r2SCAN+rVV10 gives SrCu2Te2 (Pnma) a total magnetic moment per atom of 0.0 μB per atom. DFT-PBEsol predicts that Pt2ZrAl (P63/mmc) has a total magnetic moment per atom of 0.0 μB per atom.